{"formula": "NiHgF6", "sg": "R-3, No. 148", "case": "gallium dopant on a mercury site (GaHg), on 1 of 4 sublattice sites", "xc": "TPSS", "net spin moment of the cell [μB]": 1, "largest spin moment on one atom [μB]": 0.313}
{"formula": "KInBr3", "sg": "P-3, No. 147", "case": "strontium dopant on a potassium site (SrK) (9-fold site), on 1 of 8 sublattice sites", "xc": "DFT-r2SCAN", "net spin moment of the cell [μB]": 1, "largest spin moment on one atom [μB]": 0.210}
{"formula": "FeGe5N6O3", "sg": "P1", "case": "far pair", "xc": "r2SCAN+rVV10", "net spin moment of the cell [μB]": 8, "largest spin moment on one atom [μB]": 3.372}
{"formula": "KAgF4", "sg": "I4/mcm, No. 140", "case": "oxygen dopant on a fluorine site (OF), dopant: O, 12.5%", "xc": "DFT (LDA)", "net spin moment of the cell [μB]": 1, "largest spin moment on one atom [μB]": 0.755}
{"formula": "LiSr3TaO6", "sg": "R-3c, No. 167", "case": "cadmium dopant on a lithium site (CdLi), on 1 of 4 sublattice sites", "xc": "DFT-r2SCAN", "net spin moment of the cell [μB]": 1, "largest spin moment on one atom [μB]": 0.218}
{"formula": "Y2CI2", "sg": "R-3m, No. 166", "case": "neutral yttrium monovacancy (VY), 35-atom host supercell", "xc": "DFT (LDA)", "remark": "doubtful: the moment doesn't fit the electron count, so bands are partly filled on this k-mesh", "net spin moment of the cell [μB]": 2, "largest spin moment on one atom [μB]": 0.513}
{"formula": "Li3SbNi2O6", "sg": "C2/m, No. 12", "case": "neutral interstitial lithium (Li_i), 36-atom host supercell", "xc": "vdW-DF-cx", "net spin moment of the cell [μB]": 11, "largest spin moment on one atom [μB]": 1.485}
{"formula": "6H-Ba3SrTa2O9", "case": "neutral strontium antisite on the tantalum site (SrTa), 30-atom host supercell", "xc": "MS1", "net spin moment of the cell [μB]": 3, "largest spin moment on one atom [μB]": 0.807}
{"formula": "MgZn2S3", "sg": "P63mc", "case": "Cl substituting for S (next to 3 Mg and 1 Zn), 16.7% Cl", "xc": "DFT-r2SCAN", "remark": "doubtful: the moment doesn't fit the electron count, so bands are partly filled on this k-mesh", "net spin moment of the cell [μB]": 0.714, "largest spin moment on one atom [μB]": 0.118}
{"formula": "GeS2", "sg": "I-42d", "case": "Br substituting for S, 1 in 32", "xc": "DFT (LDA)", "net spin moment of the cell [μB]": 1, "largest spin moment on one atom [μB]": 0.165}
{"formula": "Al4NP2As", "sg": "Pmm2, No. 25", "case": "neutral phosphorus monovacancy (VP) (site 1 of 2), 32-atom host supercell", "xc": "HLE17", "net spin moment of the cell [μB]": 1.005, "largest spin moment on one atom [μB]": 0.108}
{"formula": "Cs2P2MnSe6", "sg": "P2_1/c, No. 14", "case": "arsenic dopant on a selenium site (AsSe) (site 2 of 3), dopant: As, 4.17%", "xc": "DFT (LDA)", "net spin moment of the cell [μB]": 19, "largest spin moment on one atom [μB]": 4.657}
{"formula": "CaSc4NiO8", "sg": "R3m, No. 160", "case": "nitrogen dopant on an oxygen site (NO) (next to 1 Ni and 3 Sc), on 1 of 16 sublattice sites", "xc": "r2SCAN+rVV10", "remark": "doubtful: the run may have ended in a false, metastable or unconverged electronic or spin state", "net spin moment of the cell [μB]": 5, "largest spin moment on one atom [μB]": 1.801}
{"formula": "CaSi2O5", "sg": "P-1", "case": "Bi substituting for Si (site 2 of 5), 1 in 8", "xc": "DFT-r2SCAN", "net spin moment of the cell [μB]": 1, "largest spin moment on one atom [μB]": 0.160}
{"formula": "Sc5InN6", "sg": "Pmmm", "case": "neutral Sc vacancy (site 2 of 3), 48-atom cell", "xc": "DFT-r2SCAN", "remark": "doubtful: the moment doesn't fit the electron count, so bands are partly filled on this k-mesh", "net spin moment of the cell [μB]": 2.342, "largest spin moment on one atom [μB]": 0.291}
{"formula": "CuMn4GaSe8", "sg": "I-4m2, No. 119", "case": "neutral manganese monovacancy (VMn), 28-atom host supercell", "xc": "HISS", "net spin moment of the cell [μB]": 25, "largest spin moment on one atom [μB]": 4.301}